We ran r2SCAN+rVV10 on an O atom (in C4H10AlO; bonded to C and Al, and to Al of the surface) of the adsorbed product of the step O-H* + AlMe2(OiPr) → O-AlMe(OiPr)* + CH4 on chlorinated α-Al₂O₃(0001) slab with a terminal Cl density of 5.1 nm⁻² and a bridging OH density of 5.1 nm⁻² (adsorbed at a surface density of 0.73 × 10¹⁴ per cm²) (remark: the product may have lower forms) and found that its O-C bond distance is 1.47 Å, its O-Al bond distance is 1.85 Å, its O(adsorbate)-Al(surface) bond distance is 1.85 Å and its z coordinate relative to the highest non-hydrogen atom of the slab without adsorbate is -0.6 Å.